Simulation summary

When platinum at the silicon position in 3C-carborundum (3C polytype, charge 0, spin 1, about Cs symmetry, nucleus: C with 3 Si at 1.85 to 1.89 Å and 1 Pt at 2.04 Å, 2.04 Å from the atom with the most spin) is calculated with DD-PBE0 on HSE06 geometries (remark: the ground state is unsure), the isotropic ¹³C hyperfine coupling constant is 6.26 MHz, the dipolar part of the ¹³C hyperfine interaction, (A∥ − A_iso)/2 is 6.71 MHz and the spin density integrated over the atom's Voronoi cell is 0.175 electrons. We ran PBEsol on HSE06 geometries on a carbon interstitial paired with a substitutional magnesium impurity in cubic diamond (carbon) (charge -1, spin 1/2, about Cs symmetry, nucleus: C with 4 C at 1.38 to 1.55 Å, 1.38 Å from the atom with the most spin) and found that its isotropic ¹³C hyperfine coupling constant is -18.1 MHz, its dipolar part of the ¹³C hyperfine interaction, (A∥ − A_iso)/2 is -1.87 MHz and its spin density integrated over the atom's Voronoi cell is 0.011 electrons.